DFT results

Formula, Symmetry, System, Method, Remark, Result
ScInAl, P-6m2, "(11-20) surface, 9.3 Å film", r2SCAN+D3(BJ), doubtful, DOS near EF (about ±0.2 eV) 0.576 states/eV per atom
NbTi, "P4/mmm, no. 123", "(110) facet, 9.7 Å thin film", HSE12, -, DOS near EF (about ±0.2 eV) 0.995 states/eV per atom
ZrCuP2, "P4/nmm, no. 129", "(100) facet, 5.3 Å thin film", r²SCAN, -, DOS near EF (about ±0.2 eV) 0.510 states/eV per atom
Al3Co4Fe, "P4/mmm, no. 123", -, LDA, -, DOS near EF (about ±0.2 eV) 0.534 states/eV per atom; degree of spin polarisation around EF 0.89 %; maximum atom-resolved spin moment 2.779 μ_B
NiHfSc, -, "(001) film, roughly 8 angstroms thick, using the ordered phase's crystallographic axes, outermost scandium atoms replaced by silicon", HSE06, "doubtful: the average over energy may be far from the value at the Fermi level itself, and can even change the other way", DOS near EF (about ±0.2 eV) 0.575 states/eV per atom
Y2Ni2Se, R-3m, "(10-11) surface, 13.4 Å film", HISS, -, DOS near EF (about ±0.2 eV) 0.365 states/eV per atom; degree of spin polarisation around EF -12.55 %; maximum atom-resolved spin moment 0.857 μ_B
Cu2Ag, "I4/mmm, no. 139", -, r2SCAN+SOC, -, DOS near EF (about ±0.2 eV) 0.277 states/eV per atom; average electron speed at the Fermi level 10.80 10⁵ m/s
Ti4Ga5Sn, P4/m, "(110) surface, 13.4 Å film", HSEsol, -, DOS near EF (about ±0.2 eV) 0.486 states/eV per atom
In6Ti5, "Immm, no. 71", "(001) facet, 13.2 Å thin film", OFR2, -, DOS near EF (about ±0.2 eV) 1.094 states/eV per atom
Hf2AsP, "P63/mmc, no. 194", "(11-20) facet, 9.2 Å thin film", SCAN+rVV10, -, DOS near EF (about ±0.2 eV) 0.428 states/eV per atom
Ga3Co2RhZr3, -, "(10-10) film, ~12 Å thick, indexed on the ordered crystal's axes", HSE06, -, DOS near EF (about ±0.2 eV) 0.538 states/eV per atom
PuOBr, P4/nmm, "(100) surface, 8.1 Å film", r²SCAN, doubtful, DOS near EF (about ±0.2 eV) 1.121 states/eV per atom; degree of spin polarisation around EF 100 %